Computed values

At the r2SCAN+U level, KTl2UBr6 (space group R3, #146) shows an electron mass (in the ab plane) of 3.1 m_e and an electron mass (along c) of 1.9 m_e.

At the r2SCAN+rVV10 level, RbDyS2 (space group R-3m, #166) shows an electron mass (in the ab plane) of 0.48 m_e and an electron mass (along c) of 0.67 m_e.

At the r2SCAN+rVV10 level, C40H24F4N2O8Rh2 (space group P-1, #2) shows an electron mass (along a) of 1.0 m_e.

According to r2SCAN+rVV10, K4BaV2S8 (space group Ibam, #72) has an electron mass (along a) of 3.2 m_e, an electron mass (along c) of 3.2 m_e and an electron mass (along b) of 35 m_e.

According to r2SCAN, Cm2S3 (space group Pnma) has an electron mass (along b) of 0.34 m_e, an electron mass (along c) of 0.50 m_e and an electron mass (along a) of 0.74 m_e.

According to r2SCAN+U, CaMn2O6 (space group C2/m, #12) has an electron mass (along b) of 4.7 m_e, an electron mass (at 6° from the normal to the bc plane) of 5.0 m_e and an electron mass (at 6° from c) of 23 m_e.

At the r2SCAN+U level, Ni2CrV3(PO4)6 (space group P1) shows an electron mass (at 12° from c) of 14 m_e, an electron mass (at 11° from the normal to the bc plane) of 24 m_e and an electron mass (at 15° from the normal to the ac plane) of 33 m_e.

According to r2SCAN+rVV10, Rb3Sc3TiS8 (space group R-3m) has an electron mass (in the ab plane) of 1.3 m_e and an electron mass (along c) of 2.7 m_e.

According to r2SCAN, Sr2Ca(PO4)2 (space group R-3m, #166) has an electron mass (in the ab plane) of 0.51 m_e and an electron mass (along c) of 0.65 m_e.

According to r2SCAN, Fr2CaH4 (space group I4/mmm) has an electron mass (in the ab plane) of 0.41 m_e and an electron mass (along c) of 6.8 m_e.

According to r2SCAN+U, KCoRhF6 (space group P312, #149) has an electron mass (in the ab plane) of 12 m_e and an electron mass (along c) of 17 m_e.

At the r2SCAN+rVV10 level, Pm3TmS6 (space group R-3, #148) shows an electron mass (in the ab plane) of 2.2 m_e and an electron mass (along c) of 1.2 m_e.

At the r2SCAN+rVV10 level, Rb4SmTm3Se8 (space group R-3m, #166) shows an electron mass (in the ab plane) of 0.47 m_e and an electron mass (along c) of 0.70 m_e.

According to r2SCAN, Sr2ErGaS5 (space group Cmc21, #36) has an electron mass (along a) of 0.19 m_e, an electron mass (along c) of 0.52 m_e and an electron mass (along b) of 1.6 m_e.

According to r2SCAN, Na3LiWO5 (space group P-1, #2) has an electron mass (at 7° from b) of 3.3 m_e, an electron mass (at 15° from [101]) of 7.2 m_e and an electron mass (at 13° from [10−1]) of 11 m_e.

At the r2SCAN level, NaPdF3 (space group P21/m) shows an electron mass (along b) of 2.3 m_e, an electron mass (at 17° from the normal to the bc plane) of 3.8 m_e and an electron mass (at 17° from c) of 6.6 m_e.

At the r2SCAN level, lanthanum(III) molybdate (space group P-421m, #113) shows an electron mass (in the ab plane) of 2.6 m_e and an electron mass (along c) of 2.7 m_e.

At the r2SCAN level, potassium hexafluorozirconate (space group Cmcm, #63) shows an electron mass (along c) of 12 m_e.

At the r2SCAN level, K2LiNpS4 (space group P2/m, #10) shows an electron mass (along b) of 4.3 m_e and an electron mass (at 2° from c) of 15 m_e.

At the r2SCAN level, Cu2MgSiSe2S2 (space group C2, #5) shows an electron mass (along b) of 0.22 m_e, an electron mass (at 19° from c) of 0.23 m_e and an electron mass (at 19° from the normal to the bc plane) of 0.25 m_e.

At the r2SCAN+rVV10 level, U(C2O4)2·2H2O (space group C2/c, #15) shows an electron mass (along c) of 4.7 m_e and an electron mass (along b) of 6.5 m_e.

According to r2SCAN, CsNi(CN)2Br (space group I4/mmm, #139) has an electron mass (in the ab plane) of 28 m_e and an electron mass (along c) of 2.9 m_e.

According to r2SCAN+U, Ba3HfV2O9 (space group C2, #5) has an electron mass (along b) of 1.0 m_e and an electron mass (at 20° from [101]) of 1.6 m_e.

According to r2SCAN+rVV10, trifluoroiodomethane (space group Cmce, #64) has an electron mass (along a) of 4.9 m_e, an electron mass (along b) of 5.9 m_e and an electron mass (along c) of 28 m_e.